First-principles data

Ga2AlAs3 (Cm) | HSE06@PBE | calculated band gap: 1.2 eV